- Si(100)-(2×1), with one H on each dimer atom, carrying the product of Si-H* + MoO2Cl2 → Si-MoO2Cl* + HCl (with one of its O inserted into a bond of the surface), reaction MoOCl(μ-O)* + H2 → MoHO(μ-O)* + HCl, 1.18 nm² cell: r2SCAN+rVV10 (remark: not checked against measurements; a barrierless path may exist; a lower path may exist; a spin crossing wasn't calculated; the precursor's own reaction is doubtful) activation barrier (from the adsorbed state) 1.39 eV